First-principles data

1. α-cristobalite SiO2(101) with a single-silanol density of 4.9 nm⁻², band of the antisymmetric Si-C stretch of CH3 bonded to Si (mixed with the rock of CH3 bonded to Si; skeletal bend at Si bonded to two C and two O; one mode per cell) at the reacting site after the step O-H* + SiMe3(OMe) → O-SiMe2(OMe)* + CH4, A_cell = 1.6 nm²: r2SCAN+rVV10 (remark: such values missed their lab check in r2SCAN+rVV10; the product may have lower forms) harm. freq. 813 cm⁻¹, harmonic frequency with H replaced by D 727 cm⁻¹